DFT results

YTa26C27 (Fm-3m) / r2SCAN / K_0: 330 GPa
Y7As3Se6 (P-31m) / r2SCANh / theoretical direct gap E_g^dir: 2.12 eV / theoretical E_gap with SO coupling: 1.02 eV / crystallographic density D_x: 5.01 g/cm³ / energy relative to the most stable decomposition products: 7 meV per atom
Ni2B (I4/mcm), (211) surface / r2SCAN / adsorption energy of the undissociated CH4 molecule with the r²SCAN meta-GGA: -0.15 eV
AuTiRuO6 (P2/m) / r2SCAN / formation energy from the elements: -1.42 eV/atom
CsBa4CuTa2Nb4O20 (Pm) / r2SCAN / cell volume per atom: 15.5 Å3/atom
WPt (P4/mmm) / PBEsol / crystallographic density D_x: 20.85 g/cm³ / energy relative to the most stable decomposition products: 80 meV per atom / N(E_F): 0.72 per eV per atom
Li3Zn4VS8 (P-4) / r2SCAN / crystallographic density D_x: 3.07 g/cm³ / energy relative to the most stable decomposition products: 53 meV per atom / cohesive energy (E_coh): 3.50 eV/atom
LaHf2N3 (Immm) / PBEsol / area-averaged γ of the equilibrium crystal shape (ECS): 1.63 J/m² / fraction of the Wulff shape covered by the predominant {hkl} family: 24 % / flatness of the equilibrium crystal shape: 1.17 / elongation of the Wulff polyhedron: 1.03 / sphericity of the Wulff shape: 0.91 / ΔE_f (5 nm particle): -1.538 eV/atom
LuAgOTe (P4/nmm) / HSE06 / theoretical direct gap E_g^dir: 1.94 eV / theoretical E_gap with SO coupling: 1.66 eV
Ho2ScRu2Si3 (Cmcm) / PBEsol / shear modulus of elasticity: 70 GPa / elastic modulus: 176 GPa
Ti2HgO (P-3m1) / r2SCAN / area-averaged γ of the equilibrium crystal shape (ECS): 0.91 J/m² / fraction of the Wulff shape covered by the predominant {hkl} family: 36 % / flatness of the equilibrium crystal shape: 1.55 / elongation of the Wulff polyhedron: 1 / sphericity of the Wulff shape: 0.85 / ΔE_f (5 nm particle): -1.262 eV/atom
TiGe3O8 (P2_1/c) / r2SCAN / K_0: 247 GPa
IrCu3 (P4/nmm) / r2SCAN / shear modulus of elasticity: 85 GPa / elastic modulus: 223 GPa
Ti2Co3Ni3 (Pmmm), (001) surface / r2SCAN / γ_surf: 2.71 J/m²
Rb3K9SiTe3F10 (R32) / HSE06 / cell volume per atom: 24.4 Å3/atom
Fe4Pt5 (I4/mmm) / r2SCAN / cell volume per atom: 14.2 Å3/atom
LuHfN2 (R-3m), (10-17) slab / r2SCAN / work function φ: 2.79 eV
Y7Cu16TaO32 (P2) / r2SCAN+U (remark: the magnetic order is undecided) / magnetic moment: 0.18 μB per atom
potassium trichlorostannate (Pnma), (121) slab / r2SCAN+rVV10 / γ_surf: 0.18 J/m²
Be4Ga4SbAs3Te4 (P2221), (110) surface / r2SCAN+rVV10 / E_vac − E_VBM: 5.23 eV
CoCuBeSi (F-43m), H interstitial defect / r2SCAN (remark: in a cell of 24 atoms) / binding energy for single-H insertion: -0.83 eV / effective volume of one added hydrogen atom: 4.1 Å³
Cd2Zn5Cl12 (Cm) / r2SCAN+rVV10 / crystallographic density D_x: 3.46 g/cm³ / energy relative to the most stable decomposition products: 37 meV per atom / cohesive energy (E_coh): 2.72 eV/atom
YNi4B (P6/mmm), spin-unpolarized / r2SCAN / crystallographic density D_x: 7.62 g/cm³ / cohesive energy (E_coh): 5.28 eV/atom / N(E_F): 0.376 per eV per atom
BeAlPSe (P3m1) / r2SCAN+rVV10 / cell volume per atom: 19.0 Å3/atom